WC predicts that InRh2Sn [#139] has an elastic Debye temperature of 261.0 K.